DFT results

When an O atom (bonded to 1 Ga and 3 Zn; 2.91 Å from the defect) at an O vacancy holding one H (charge +1; as H on metal; the missing O was bonded to 1 In and 2 Zn; nearest metals Zn at 1.5 Å, Zn at 1.6 Å, In at 2.5 Å, Ga at 2.9 Å and Zn at 3.4 Å) in low-density a-InGaZnO4 (ρ = 5.53 g/cm³) is calculated with r2SCAN meta-GGA (remark: not checked against measurements; a learned potential made the glass; without the cell's charged background, about 0.2 eV higher per unit of positive charge; with the core hole its sign may differ), the initial-state ΔBE(O 1s) vs. the O mean in the defect-free film is 0.29 eV and the ΔE_B(O 1s, initial state) with respect to the same site in the defect-free cell is -0.20 eV.